DFT results

Fe2C (space group I4/mcm); PBEsol; net magnetization: 1.09 μB per atom; vs experiment: Fe2C (χ, C2/c): saturation moment per atom = 1.17 μB